First-principles data

- Na4Pd2O (space group Pmma), (011) face: DFT-r2SCAN E_surf 0.2 J m⁻²
- Mo5Ir3 (space group Amm2), (122) face: DFT-r2SCAN E_surf 2.7 J m⁻²
- Nb2TcSe (space group P4/nmm), (001) surface: DFT-r2SCAN E_surf 0.1 J m⁻²
- SrHg4Cd (space group P-6), (11-20) face: DFT-r2SCAN E_surf 0.4 J m⁻²